Benchmark for B13O2 (R-3m)

Lattice constant a
- measured: 5.37 Å (B4C type, rhombohedral, hexagonal axes; originally described as B7O)
- calculated, DFT-r2SCAN: 5.463 Å

Lattice constant c
- measured: 12.31 Å (B4C type, rhombohedral, hexagonal axes; originally described as B7O)
- calculated, DFT-r2SCAN: 12.85 Å